- dissociation of an adsorbed C6 chain into CCCC* and C2* on the Al/Ir-terminated IrAl(110) surface, chain-C6: a chain of bare carbon atoms: harmonic transition-state theory on RPBE//rev-vdW-DF2 log10 of the forward rate constant in s⁻¹ (200 °C) -2.6, log10 of the forward rate constant in s⁻¹ (300 °C) 0.0, log10 of the forward rate constant in s⁻¹ (400 °C) 1.8, log10 of the backward rate constant in s⁻¹ (300 °C, per site at unit coverages) 0.6
- reaction Ir(MeCp)(chd)* → Ir(MeCp)* + chd* on Ir(111), chd: 1,3-cyclohexadiene: harmonic transition-state theory on RPBE//rev-vdW-DF2 (remark: the path may rise further; only an estimate, as no saddle converged; the reactant is unbound in this method, so this means little) log10 of the forward rate constant in s⁻¹ (200 °C) -2.6, log10 of the forward rate constant in s⁻¹ (300 °C) 0.3, log10 of the forward rate constant in s⁻¹ (400 °C) 2.3
- CHCHCHCHCO* → CCHCHCHCO* + H* on Rh(111): harmonic transition-state theory on optB88-vdW//rev-vdW-DF2 (remark: the same calculation in rev-vdW-DF2 missed its lab check on barriers) log10 of the forward rate constant in s⁻¹ (200 °C) 7.5, log10 of the forward rate constant in s⁻¹ (300 °C) 8.6, log10 of the forward rate constant in s⁻¹ (400 °C) 9.3, log10 of the backward rate constant in s⁻¹ (300 °C, per site at unit coverages) 8.3
- the reaction MoBr4* → MoBr3* + Br* on Mo(110) precovered with 5.3 Br per nm², 1.12 nm² cell: harmonic transition-state theory on optB88-vdW//rev-vdW-DF2 (remark: the same calculation in rev-vdW-DF2 missed its lab check on clean surfaces' barriers; it may split as it lands; the barrier may be too high, as the path starts above the reactants' lowest state; no saddle, and the path may rise further) log10 of the forward rate constant in s⁻¹ (200 °C) 7.3, log10 of the forward rate constant in s⁻¹ (300 °C) 8.3, log10 of the forward rate constant in s⁻¹ (400 °C) 8.9
- surface reaction SiF(ads) → F(ads) + Si(ads) on Ru(0001): harmonic transition-state theory on rev-vdW-DF2 (remark: this method missed its lab check on barriers) log10 of the forward rate constant in s⁻¹ (200 °C) -5.0, log10 of the forward rate constant in s⁻¹ (300 °C) -1.8, log10 of the forward rate constant in s⁻¹ (400 °C) 0.4, log10 of the backward rate constant in s⁻¹ (300 °C, per site at unit coverages) 9.0
- the reaction TiBr2* + H* → TiBr* + HBr* on Si-terminated C54-TiSi2(111): harmonic transition-state theory on RPBE//rev-vdW-DF2 log10 of the forward rate constant in s⁻¹ (200 °C, per site at unit coverages) 1.4, log10 of the forward rate constant in s⁻¹ (300 °C, per site at unit coverages) 3.5, log10 of the forward rate constant in s⁻¹ (400 °C, per site at unit coverages) 4.9, log10 of the backward rate constant in s⁻¹ (300 °C, per site at unit coverages) 11.4
- reaction Ru(acac)* → Ru(CH3C(O)CC(CH3)O)* + H* on Al-terminated RuAl(100), acac: acetylacetonate: harmonic transition-state theory on RPBE//rev-vdW-DF2 (remark: the barrier may be too low, as DFT didn't follow the whole path) log10 of the forward rate constant in s⁻¹ (200 °C) 0.0, log10 of the forward rate constant in s⁻¹ (300 °C) 2.3, log10 of the forward rate constant in s⁻¹ (400 °C) 3.9, log10 of the backward rate constant in s⁻¹ (300 °C, per site at unit coverages) 6.8
- the reaction SiH3CH2CHCH2* → SiH2CH2CHCH2* + H* on Si-terminated CoSi2(111): harmonic transition-state theory on RPBE//rev-vdW-DF2 (remark: the reactant is unbound in this method, so this means little) log10 of the forward rate constant in s⁻¹ (200 °C) 4.4, log10 of the forward rate constant in s⁻¹ (300 °C) 5.7, log10 of the forward rate constant in s⁻¹ (400 °C) 6.6
- CH3CH(CH3)NH2* → CH3CH(CH3)NH* + H* on Ni/Si-terminated NiSi(111): harmonic transition-state theory on rev-vdW-DF2 (remark: this method missed its lab check on barriers) log10 of the forward rate constant in s⁻¹ (200 °C) 6.6, log10 of the forward rate constant in s⁻¹ (300 °C) 7.7, log10 of the forward rate constant in s⁻¹ (400 °C) 8.5, log10 of the backward rate constant in s⁻¹ (300 °C, per site at unit coverages) 3.3, log10 of the reaction probability per collision from the gas (300 °C) 0.0
- cyclo[C(CCH)CCHCHCH]* → cyclo[C(CC)CCHCHCH]* + H* on Al/Co-terminated CoAl(110): harmonic transition-state theory on r2SCAN+rVV10//rev-vdW-DF2 (remark: the same calculation in rev-vdW-DF2 missed its lab check on barriers; the slab's lower magnetic state isn't used) log10 of the forward rate constant in s⁻¹ (200 °C) 3.2, log10 of the forward rate constant in s⁻¹ (300 °C) 5.0, log10 of the forward rate constant in s⁻¹ (400 °C) 6.3, log10 of the backward rate constant in s⁻¹ (300 °C, per site at unit coverages) 4.8
- the reaction CH3C(CH3)CH3* → CH3C(CH2)CH3* + H* on Si-terminated tetragonal WSi2(112): harmonic transition-state theory on r2SCAN+rVV10//rev-vdW-DF2 (remark: the same calculation in rev-vdW-DF2 missed its lab check on barriers) log10 of the forward rate constant in s⁻¹ (200 °C) -5.9, log10 of the forward rate constant in s⁻¹ (300 °C) -2.7, log10 of the forward rate constant in s⁻¹ (400 °C) -0.5, log10 of the backward rate constant in s⁻¹ (300 °C, per site at unit coverages) -1.4
- TaN(10-11) surface reaction C2H6* → C2H5* + H* (ε phase, N-terminated slab): harmonic transition-state theory on rev-vdW-DF2 (remark: this method missed its lab check on barriers) log10 of the forward rate constant in s⁻¹ (200 °C) 10.2, log10 of the forward rate constant in s⁻¹ (300 °C) 10.7, log10 of the forward rate constant in s⁻¹ (400 °C) 11.0, log10 of the backward rate constant in s⁻¹ (300 °C, per site at unit coverages) 2.4, log10 of the reaction probability per collision from the gas (300 °C) -0.3
- surface decomposition of CH3C(CH2)N* to CH2C(CH2)N* + H* on the Al termination of θ-CuAl2(001): harmonic transition-state theory on optB88-vdW//rev-vdW-DF2 (remark: the same calculation in rev-vdW-DF2 missed its lab check on barriers; the surface itself rearranges) log10 of the forward rate constant in s⁻¹ (200 °C) 3.4, log10 of the forward rate constant in s⁻¹ (300 °C) 4.9, log10 of the forward rate constant in s⁻¹ (400 °C) 6.1, log10 of the backward rate constant in s⁻¹ (300 °C, per site at unit coverages) 2.0
- splitting of C2H6* into 2 CH3* on the PtSi(011) slab terminated by Si atoms (axes ordered b < a < c): harmonic transition-state theory on optB88-vdW//rev-vdW-DF2 (remark: the same calculation in rev-vdW-DF2 missed its lab check on barriers) log10 of the forward rate constant in s⁻¹ (200 °C) -7.6, log10 of the forward rate constant in s⁻¹ (300 °C) -4.1, log10 of the forward rate constant in s⁻¹ (400 °C) -1.6, log10 of the backward rate constant in s⁻¹ (300 °C, per site at unit coverages) -17.0, log10 of the reaction probability per collision from the gas (300 °C) -15.4
- surface reaction CH2NH2* → CHNH2* + H* on the Al-terminated γ-TiAl(110) surface: harmonic transition-state theory on r2SCAN+rVV10//rev-vdW-DF2 (remark: the same calculation in rev-vdW-DF2 missed its lab check on barriers; the slab's lower magnetic state isn't used) log10 of the forward rate constant in s⁻¹ (200 °C) 4.1, log10 of the forward rate constant in s⁻¹ (300 °C) 5.6, log10 of the forward rate constant in s⁻¹ (400 °C) 6.7, log10 of the backward rate constant in s⁻¹ (300 °C, per site at unit coverages) 3.0
- reaction Al(N(CH3)2)(dmap)* → Al(dmap)* + N(CH3)2* on Al/Ni-terminated NiAl(110), dmap: 1-dimethylamino-2-propoxide: harmonic transition-state theory on r2SCAN+rVV10//rev-vdW-DF2 (remark: the same calculation in rev-vdW-DF2 missed its lab check on barriers) log10 of the forward rate constant in s⁻¹ (200 °C) 1.9, log10 of the forward rate constant in s⁻¹ (300 °C) 3.9, log10 of the forward rate constant in s⁻¹ (400 °C) 5.3, log10 of the backward rate constant in s⁻¹ (300 °C, per site at unit coverages) 10.9
- CH3CH(CH3)NCHCNC(CH2)CH3* → CH3CH(CH3)NCHC* + CH3C(CH2)N* on Si-terminated NiSi2(111): harmonic transition-state theory on r2SCAN+rVV10//rev-vdW-DF2 (remark: the same calculation in rev-vdW-DF2 missed its lab check on barriers) log10 of the forward rate constant in s⁻¹ (200 °C) 1.9, log10 of the forward rate constant in s⁻¹ (300 °C) 3.8, log10 of the forward rate constant in s⁻¹ (400 °C) 5.2, log10 of the backward rate constant in s⁻¹ (300 °C, per site at unit coverages) 3.5
- CHCHC* dissociation into CHC* and CH* on Ni(111): harmonic transition-state theory on r2SCAN+rVV10//rev-vdW-DF2 (remark: the same calculation in rev-vdW-DF2 missed its lab check on barriers) log10 of the forward rate constant in s⁻¹ (200 °C) 4.2, log10 of the forward rate constant in s⁻¹ (300 °C) 5.8, log10 of the forward rate constant in s⁻¹ (400 °C) 6.9, log10 of the backward rate constant in s⁻¹ (300 °C, per site at unit coverages) 4.6
- CH2CHCH* → CHCHCH* + H* on Hf/N-terminated HfN(100): harmonic transition-state theory on rev-vdW-DF2 (remark: this method missed its lab check on barriers; the program warned about an electronic state) log10 of the forward rate constant in s⁻¹ (200 °C) 3.6, log10 of the forward rate constant in s⁻¹ (300 °C) 5.2, log10 of the forward rate constant in s⁻¹ (400 °C) 6.3, log10 of the backward rate constant in s⁻¹ (300 °C, per site at unit coverages) 6.4
- the reaction HI* + O* → OH* + I* on W(110): harmonic transition-state theory on optB88-vdW//rev-vdW-DF2 (remark: the same calculation in rev-vdW-DF2 missed its lab check on barriers) log10 of the forward rate constant in s⁻¹ (200 °C, per site at unit coverages) 11.0, log10 of the forward rate constant in s⁻¹ (300 °C, per site at unit coverages) 11.3, log10 of the forward rate constant in s⁻¹ (400 °C, per site at unit coverages) 11.5, log10 of the backward rate constant in s⁻¹ (300 °C, per site at unit coverages) 3.0
- SiH3Cl* → SiH3* + Cl* on Co/Si-terminated CoSi(100): harmonic transition-state theory on RPBE//rev-vdW-DF2 (remark: it probably has a faster way to split) log10 of the forward rate constant in s⁻¹ (200 °C) 8.8, log10 of the forward rate constant in s⁻¹ (300 °C) 9.6, log10 of the forward rate constant in s⁻¹ (400 °C) 10.1, log10 of the backward rate constant in s⁻¹ (300 °C, per site at unit coverages) 9.0, log10 of the reaction probability per collision from the gas (300 °C) -1.0
- dissociation of adsorbed SiClN(CH3)2 into adsorbed SiN(CH3)2 and an adsorbed Cl atom on Si-terminated IrSi(011) (axes b < a < c): harmonic transition-state theory on rev-vdW-DF2 (remark: this method missed its lab check on barriers) log10 of the forward rate constant in s⁻¹ (200 °C) 5.4, log10 of the forward rate constant in s⁻¹ (300 °C) 6.6, log10 of the forward rate constant in s⁻¹ (400 °C) 7.5, log10 of the backward rate constant in s⁻¹ (300 °C, per site at unit coverages) 9.2
- HCl* → Cl* + H* on Al/Sc-terminated Al3Sc(111): harmonic transition-state theory on RPBE//rev-vdW-DF2 (remark: the path may rise further; probably too high; only an estimate, as no saddle converged) log10 of the forward rate constant in s⁻¹ (200 °C) 12.8, log10 of the forward rate constant in s⁻¹ (300 °C) 12.7, log10 of the forward rate constant in s⁻¹ (400 °C) 12.7, log10 of the backward rate constant in s⁻¹ (300 °C, per site at unit coverages) 0.2, log10 of the reaction probability per collision from the gas (300 °C) -0.9
- the reaction TiCpCl3* → TiCl3* + (Cp)* on Si-terminated TiSi(210) (axes b < c < a): harmonic transition-state theory on rev-vdW-DF2 (remark: this method missed its lab check on barriers; DFT didn't follow the whole path) log10 of the forward rate constant in s⁻¹ (200 °C) 5.2, log10 of the forward rate constant in s⁻¹ (300 °C) 6.6, log10 of the forward rate constant in s⁻¹ (400 °C) 7.6, log10 of the backward rate constant in s⁻¹ (300 °C, per site at unit coverages) 3.4, log10 of the reaction probability per collision from the gas (300 °C) 0.0